Formula; Symmetry; Case; Method; Mean QTAIM charge q(Ge) of 3 atoms 2.5 Å from the centre of the defect [e]; Mean QTAIM charge q(Ge) of 3 atoms 3.1 Å from the centre of the defect [e]; Mean QTAIM charge q(Ge) of 3 atoms 3.7 Å from the centre of the defect [e]; net Bader charge of one germanium atom located 3.8 Å from the centre of the defect [e]; Mean QTAIM charge q(Ge) of 4 atoms 4.2 Å from the centre of the defect [e]; Mean QTAIM charge q(Ge) of 3 atoms 5.4 Å from the centre of the defect [e]
diamond-cubic Ge; Fd-3m; Sn on Ge's site next to interstitial F, at the measured lattice, charge -1; r2SCAN meta-GGA; -0.07; 0.16; 0.05; -0.12; 0.00; -0.03